Computed values

At the r2SCAN meta-GGA level, orthorhombic BaCr2O4 in Pmmn, no. 59 shows an energy gain of the most stable spin configuration, collinear or otherwise, over ferromagnetic alignment of 35 meV per magnetic atom.
According to r2SCAN meta-GGA, hexagonal CoZn3 in P63/mmc, no. 194 has an energy gain of the most stable spin configuration, collinear or otherwise, over ferromagnetic alignment of 68 meV per magnetic atom.
At the r²SCAN+U level, monoclinic Ba2CoO4 in P21/c, no. 14 shows an energy gain of the most stable spin configuration, collinear or otherwise, over ferromagnetic alignment of 9 meV per magnetic atom.